Simulation summary

| crystal | symmetry | system | functional | surface energy [J/m²] |
|---|---|---|---|---|
| monoclinic TiV2N3(10-1) surface | C2/m | - | r2SCAN | 1.5 |
| LuYO2(O2) | Cm | (201) surface | r2SCAN | 1.1 |
| monoclinic Sr4WO7(11-1) surface | P21 | - | r2SCAN | 0.8 |
| WReCo2P2 | Pmn21 | (112) surface | r2SCAN | 2.0 |